First-principles data

Within r2SCAN meta-GGA, Sr2BiNbO6 (I4/m) is found to have a lattice constant a of 5.875 Å, a lattice constant c of 8.585 Å, a calculated density of 6.423 g/cc and a ⟨dNN⟩ of 2.146 Å. hexagonal GeSb4Te7 (P-3m1) was studied in rVV10, where its lattice constant a equals 4.378 Å, its lattice constant c equals 23.94 Å, its calculated density equals 6.071 g/cc and its ⟨dNN⟩ equals 3.073 Å. As measured, it has a = 4.25, c = 23.852 Å (trigonal) and a density of 6.503 g/cm³ (trigonal, calculated from lattice parameters). TiSiC2 (P6_3mc, No. 186) was studied in DFT (PBE), where its lattice constant a equals 3.237 Å, its lattice constant c equals 10.41 Å, its calculated density equals 3.515 g/cc and its ⟨dNN⟩ equals 1.925 Å. Within DFT (PBE), Y2PN (P4/mmm, No. 123) is found to have a lattice constant a of 3.766 Å, a lattice constant c of 5.359 Å, a calculated density of 4.867 g/cc and a ⟨dNN⟩ of 2.663 Å.